Computed values

With r2SCAN+rVV10, we obtain for the band of the symmetric C-H stretch of CH3 bonded to C (mixed with the symmetric C-H stretch of CH2 bonded to C and N; 2 modes per cell) at the reacting site after the step O-H* + SiMe3(NEt2) → O-SiMe2(NEt2)* + CH4 on SiO₂(101) (α-cristobalite, 4.9 single silanols/nm²) (1.6 nm² cell) (remark: such values missed their lab check in r2SCAN+rVV10; the product may have lower forms) an intensity-weighted average harmonic wavenumber of 3023 1/cm, an anharmonic frequency (Morse estimate) of 2895 1/cm and a harmonic wavenumber after deuteration (H → D) of 2174 1/cm.

Calculations on the second transition state in the aqueous cleavage of the Si-Si bond of Si(OH)3-Si(OH)3 (a cluster model of silicon) by F⁻ (3 further explicit waters, etchant at 1 mol/L, associative path; at this point: Si-Si breaks) with B3LYP-D4/C-PCM yield a length of the Si–Si bond to the leaving group of 3.043 Å and a magnitude of the imaginary wavenumber of 118 1/cm.

Calculations on a complex of an Al-on-Ti substitution and an interstitial H atom in rutile TiO₂ (charge +1, spin 1/2, about C1 symmetry, nucleus: O with 1 Al at 1.94 Å and 2 Ti at 2.14 to 2.16 Å, with the most spin) with DD-PBE0 on HSE06 geometries yield a ¹⁷O Fermi contact term of -41.9 MHz, a uniaxial hyperfine constant b of the oxygen-17 nucleus (A∥ = a + 2b) of -121 MHz, a ¹⁷O NQCC of -12.7 MHz and an atomic spin population (Voronoi partitioning) of 0.806 electrons.

With rev-vdW-DF2, we obtain for a single V adatom on monolayer 1T-HfS2 (remark: the same calculation in r2SCAN+rVV10 missed its lab check on metal adatoms) a ΔE_ads from the free atom (negative = exothermic) of -3.890 eV.

Calculations on an ordered monolayer of C6H6O (R-OH → RO* + ½ H2, R = phenyl) on bare Ir(111) (3.93 molecules per nm², 2 per cell) with BEEF-vdW on rev-vdW-DF2 geometries (remark: this kind of calculation missed its lab check; such changes were mostly too negative; a ring has leant over, and binds through its carbons) yield a work function shift ΔΦ on coating of -1.09 eV.

Calculations on an F atom (in F2S; bonded to S; F-S 1.62 Å) of reacted SF4 (split into F2S (on Ni) and 2 × F (on Si)) on bare (010) surface of NiSi (space group Pnma, b < a and b < c) (coverage 0.89 per nm²) with r2SCAN on r2SCAN+rVV10 geometries (remark: the thin slab distorts; the surface is metastable, as it has a lower form; other products may be lower) yield a ground-state QTAIM charge of F of -0.67 e, a Bader charge of F with the core hole (hole charge included) of -0.01 e and a Bader electron gain ΔN of the adsorbate in response to core ionization (overestimates the transferred charge) of 0.76.

Calculations on an O atom (bonded to 4 In; 2.95 Å from the defect) at an O vacancy with one H 2.5 Å away (charge -1; as H on metal; the missing O was bonded to 2 In and 1 Ga; the metals nearest to the vacant site are In at 1.4 Å, Ga at 1.6 Å, In at 2.2 Å, In at 3.2 Å and In at 3.5 Å) in amorphous mixed oxide of indium, gallium and zinc in the atomic proportions 10:1:1 with LAK on r2SCAN geometries (remark: such values missed their lab check; a learned potential made the glass; metals trap two of the electrons, and in HSE06 such forms are almost never as stable as charge +1) yield a ¹⁷O quadrupole coupling constant (C_Q) of -1.95 MHz.

With DLPNO-CCSD(T)/CBS//B3LYP-D4 plus ωB97M-V/SMD solvation, we obtain for the aqueous reaction Si(CH3)3(OSi(OH)3) + H3PO4 → Si(OH)(CH3)3 + Si(OH)3(OP(O)(OH)2) (undissociated molecules at 1 mol/L in pure water, no explicit solvent) (remark: checked against only a few measurements) a Δ_rG(25 °C) of 12.6 kJ/mol.

Calculations on a complex of a C-on-O substitution and a Zn-on-Al substitution in α-Al₂O₃ (charge +2, spin 1/2, about C1 symmetry, nucleus: O with 1 C at 1.42 Å and 3 Al at 1.90 to 2.16 Å, 1.42 Å from the atom with the most spin) with r2SCAN on HSE06 geometries yield a ¹⁷O NQCC of -7.81 MHz and an atomic spin population (Voronoi partitioning) of 0.073 electrons.

With r2SCAN+rVV10//rev-vdW-DF2, we obtain for Ru(CH2CHCHCH2)(CO)3 adsorbed on Ru(0001) precovered with 1.9 CH2CHCHCH2 per nm² (1.59 nm² cell) (remark: the same calculation in rev-vdW-DF2 missed its lab check on clean surfaces; a ligand is bound by another atom than usual) an energy of adsorption (negative = exothermic) of -4.59 eV and a change in adsorbate binding energy from the clean surface (positive = weakened, negative = strengthened) of 0.29 eV.

Calculations on a Mn-on-Ge substitution in quartz-type GeO₂ with DD-RSH-CAM (remark: this method missed its lab check on levels) yield a ZPL (e⁻ capture at q = 0) of 4.36 eV, a lattice relaxation energy for electron capture by the 0 charge state of 1.55 eV, a mean phonon energy of the q → q − 1 electron-capture transition with q = 0 of 103 meV, a lower limit on the Huang–Rhys factor for electron capture by a center of charge 0 of 15.1, a classical barrier for electron capture by multiphonon emission at a center of charge 0 of 1.28 eV and an emission maximum assuming radiative electron capture by a center of charge 0 of 2.81 eV.

Calculations on a C atom (in C8H25N4Sn; bonded to 3 H and N; 1.7 Å above the adsorbate-free surface's top heavy atom; one of 6 alike) of reacted Sn(NMe2)4 (turned into C8H25N4Sn (with H from the slab, on Hf and N)) on amine-functionalized monoclinic HfO₂(001) bearing 3.8 bridging NH₂ and 3.8 bridging OH groups per square nanometer (coverage 0.95 per nm²) with r2SCAN+rVV10 (remark: the surface is metastable, as it has a lower form; other products may be lower) yield a length of the shortest carbon–hydrogen bond of 1.09 Å, a maximum C–H bond length of 1.10 Å and a bonded C–N distance of 1.47 Å.

With optB88-vdW//rev-vdW-DF2, we obtain for a layer of adsorbed CH₃C on aluminum-terminated NiAl (100) (1.0 nm² cell) (remark: not checked against measurements; a forced packing, past saturation) an adsorbate formation energy averaged over the layer, 12.1 nm⁻², with chemical potentials set by CH₄(g) and H₂(g) of 3.18 eV.

With r2SCAN+rVV10, we obtain for the etch step (*Ge)(*Si)GeCl2 + Cl(g) → (*Ge)GeCl3 + *Si• (Cl• breaking the Ge-Si back bond, from the Ge side; once the site has reacted with 1 Cl2) on Si₀.₅Ge₀.₅(100)-(2×1) with its dimer atoms each bearing one Cl (at a site where one Ge atom starts bonded to Cl at 2.18, Cl at 2.27, Si at 2.44, Ge at 2.53 Å, 1.22 nm² cell) (remark: this method missed its lab check on barriers; includes the strain of a crowded layer; one random arrangement of the alloy; semilocal DFT tends to lower or remove radicals' barriers; the path was followed in a higher electronic state; the saddle may be that of another motion; without the halogen atom's spin-orbit coupling) a ΔE_TS (relative to the separated reactants) of -0.12 eV.

Calculations on a complex of substitutional S and substitutional Se in Si (charge +1, spin 1/2, about C3v symmetry, nucleus: Si with 4 Si at 2.35 to 2.37 Å, 5.9 Å from the atom with the most spin, mean of 6 alike) with HSE (remark: probably depends on the cell's size; sensitive to the k-mesh; the isotropic part lacks core polarization) yield a ²⁹Si isotropic hf coupling (A_xx + A_yy + A_zz)/3 of -11.4 MHz and a silicon-29 dipolar hyperfine coupling constant (A∥ − A_iso)/2 of -0.39 MHz.

Calculations on an O atom (bonded to 4 In at 2.18 to 2.29 Å) in amorphous In-Zn-O with In:Zn = 5:1 (defect-free, quenched sample 5) with r2SCAN with semicore states (remark: such values missed their lab check; a learned potential made the glass; the sign means little, as η is near 1) yield a ¹⁷O quadrupole coupling constant (C_Q) of -2.09 MHz.

Calculations on the reaction N(surface) + 3/2 F2(g) → 3 F(surface) + 1/2 N2(g) on GaN(0001), with three F for every four top Ga atoms, after replacing 1.9 N per nm² by 3 F each (1.05 nm² cell) with HSE06//r2SCAN+rVV10 (remark: not checked against measurements; the polar slab has an unscreened field) yield a mean differential reaction energy over the range from zero to this coverage of -9.73 eV.

With HSE, we obtain for a complex of substitutional Ga and an interstitial F atom in Ge (at the measured lattice, charge 0, C1 but nearly Cs symmetry, local vibrational mode: the highest of 2, mainly a stretch of Ge-F) a harmonic vibrational frequency (64-site supercell, single k-point) of 554 1/cm.

With harmonic transition-state theory on optB88-vdW//rev-vdW-DF2, we obtain for the reaction AlH3(N(CH3)3)* → AlH3* + N(CH3)3* on Al/Ir-terminated IrAl(110) precovered with 3.9 Al per nm² (1.02 nm² cell) (remark: the same calculation in rev-vdW-DF2 missed its lab check on clean surfaces' barriers; the barrier may be far too high, as the path may not begin at the reactant's lowest pose; only an estimate, as no saddle converged; may be too fast, as any rise to the separated fragments isn't counted) a log₁₀ of the surface reaction probability per collision from the gas phase at 300 °C of 0.0.

With transition-state theory on r2SCAN+rVV10, we obtain for a single Cl adatom on W(100) (remark: this method missed its lab check on barriers; a lower route may have been missed; the slab's magnetism may be an artefact) a site-to-site jump frequency per path along the easiest direction at 25 °C of 2.2e+06 s⁻¹, a site-to-site jump frequency per path along the easiest direction at 100 °C of 4.3e+07 s⁻¹, a site-to-site jump frequency per path along the easiest direction at 250 °C of 1.2e+09 s⁻¹ and a site-to-site jump frequency per path along the easiest direction at 400 °C of 8.1e+09 s⁻¹.

Calculations on an O vacancy near the Al₂O₃/In-terminated InAs(001) interface (3.2 Å into the amorphous Al2O3 from interface 2, the lower cation-terminated (001) face of InAs against Al2O3, at a site bonded to 3 Al) with HSE (remark: one site in one model; includes a wider rearrangement of the stack; a nearby site is lower; a lower state of another sort isn't counted; a lower structure may be missing; this method missed its lab check) yield an effective correlation energy U for defect charge q = +1 of -2.81 eV.

Calculations on a Ga atom (with a share of the trapped electrons; neighbours O at 1.91, 1.95 and 2.01 Å; nearest metal Ga at 2.45 Å; 1.63 Å from the defect) at an O vacancy with one H 2.5 Å away (charge -1; as H on metal; the missing O was bonded to 3 Ga; the metals nearest to the vacant site are Ga at 1.1 Å, Ga at 1.6 Å, Ga at 2.5 Å, Ga at 3.1 Å and Ga at 3.4 Å) in a-Ga₂O₃ with LAK ΔSCF on r2SCAN geometries (remark: not checked against measurements; a learned potential made the glass; metals trap two of the electrons; without the cell's charged background, about 0.2 eV higher per unit of positive charge) yield a Ga 2p chemical shift in binding energy, referenced to the average of all Ga sites in the defect-free film of -0.02 eV.

Calculations on o-Hf₀.₅Zr₀.₅O₂ (Pca2₁, polar) ((101) film at +2% biaxial strain, one quasi-random Hf16Zr16O64 cell, uniform polarization reversal with the polar and spacer layers swapping roles) with HSE06 on r2SCAN+rVV10 geometries (remark: not checked against measurements; may be too low, as this method's own top may lie elsewhere; another path to the same state is lower) yield a switching barrier E_b of 39.6 meV per formula unit.

Calculations on CeO₂ [Fm3̄m, no. 225] (fluorite-type structure, in shear on (001) along [100], other stresses relaxed) with r²SCAN yield a true shear stress at a shear strain of 1.4% of 0.77 GPa, a true shear stress at a shear strain of 3.5% of 1.92 GPa, a true shear stress at a shear strain of 7% of 3.84 GPa, a true shear stress at a shear strain of 10.5% of 5.76 GPa, a true shear stress at a shear strain of 14% of 7.67 GPa and a true shear stress at a shear strain of 17.5% of 9.51 GPa.

With HSE, we obtain for a complex of a Hf-on-Y substitution and a Zr-on-Y substitution in cubic Y₂O₃ (charge +1, spin 1/2, on the Y site with 6 O at a mean 2.28 Å and the Y site with 6 O at a mean 2.28 Å, about C1 symmetry, nucleus: O with 1 Zr at 2.26 Å and 3 Y at 2.28 to 2.36 Å, 2.26 Å from the atom with the most spin) an oxygen-17 hyperfine interaction tensor eigenvalue closest to zero of -11.5 MHz, a ¹⁷O principal hyperfine coupling constant (middle by magnitude) of -11.6 MHz, an oxygen-17 hyperfine interaction tensor eigenvalue farthest from zero of -16.0 MHz and an A_iso^core(¹⁷O) of 0.73 MHz.

Calculations on a surface Mo atom (bonded to H and 10 Mo, and to C of the adsorbate; level with the adsorbate-free surface's top heavy atom; one of 2 alike) beside reacted NiCp2 (split into C10H9Ni (on Mo) and H (on Mo)) on bare Mo(110) (coverage 0.89 per nm²) with r2SCAN on r2SCAN+rVV10 geometries (remark: other products may be lower) yield a ground-state QTAIM charge of Mo of 0.13 e, a Bader charge of Mo with the core hole (hole charge included) of -0.33 e and a range of initial-state Mo 3d5/2 core-level shifts among like atoms (max − min) of 0.12 eV.

Calculations on the RhCl(CO)₂ + GeH₄ → RhH(CO)₂ + GeH₃Cl ligand-exchange transition state in the gas phase (singlet path, step 2 of 2) with ωB97X-D3(BJ) yield a magnitude of the imaginary wavenumber of 129 1/cm, a r_Rh–Ge (extra reactant–reactant bond) of 2.63 Å, a MBO(Rh–Ge) for the additional bond between reactants 1 and 2 of 0.45 and a q_Hirshfeld (first reactant fragment) of -0.02 e.

With r2SCAN with a full core hole, we obtain for an O atom (of a hydroxyl; neighbours In at 2.16 Å (which has 6 O), In at 2.30 Å (5 O), In at 2.37 Å (6 O); H at 0.979 Å; 0.98 Å from the defect) at interstitial H (charge +1; as a hydroxyl; nearest metals In at 2.5 Å, In at 2.5 Å, In at 2.6 Å, In at 3.1 Å and Ga at 3.3 Å) in amorphous mixed oxide of indium, gallium and zinc in the atomic proportions 3:2:1 (remark: such values missed their lab check; a learned potential made the glass) an O K-edge XANES onset shift (same atom, with defect minus without) of 2.02 eV and an O K-edge XAS centroid shift vs. the same atom in the defect-free structure of 1.03 eV.

With r²SCAN, we obtain for an O atom (bonded to 1 Ga and 2 Zn; 3.44 Å from the defect) at an O vacancy holding one H (charge -1; as H on metal; the missing O was bonded to 1 Ga and 3 Zn; nearest metals Zn at 1.3 Å, Ga at 1.7 Å, Zn at 2.0 Å, Zn at 2.1 Å and Zn at 3.2 Å) in amorphous Ga-Zn-O with Ga:Zn = 1:2 (remark: such values missed their lab check; a learned potential made the glass; it may ionize in a larger cell; metals trap two of the electrons, and in HSE06 such forms are almost never as stable as charge +1) a ¹⁷O quadrupole coupling constant (C_Q) of 4.21 MHz and a quadrupolar asymmetry parameter η_Q of 0.58.

With rev-vdW-DF2, we obtain for H_Ti in Ti(0001) (site depth 2.2 Å) (H sits at the side of the vacancy, whose formation is included) (remark: this method missed its lab check on pure metals; magnetic, but relaxed without spin; a whole plane shifted sideways, so it may depend on the slab's size; metastable, as a structure with a displaced host atom lies over 1 eV lower) an energy to substitute H for Ti, with H from ½ H₂(g) and Ti returned to Ti(s) of 1.17 eV and an E_seg (vs. equivalent site 4.5 Å deep, negative when this site is preferred) of -0.14 eV.

Calculations on a neutral Al atom on Si's site in −3.0% biaxially strained Si(001)-2×1 with H termination (2.22 nm² cell) with r2SCAN+rVV10 (remark: its k-points omit Γ, so the gap may be too wide) yield a lowest unoccupied level of the slab (with Al in the third atomic layer (between the dimer rows), relative to vacuum) of -4.79 eV, a highest occupied level of the slab (with Al in the third atomic layer (under a dimer row), relative to vacuum) of -4.98 eV and a lowest unoccupied level of the slab (with Al in the third atomic layer (under a dimer row), relative to vacuum) of -4.83 eV.

With HSE, we obtain for an interstitial Ti atom in ordered Mg₀.₅Zn₀.₅Se [P4̄m2, no. 115] (an ordered alloy) (remark: a lower state may be missing; a further charge may be stable; this method missed its lab check) a lowest value of q among the stable charge states of 0.00 e.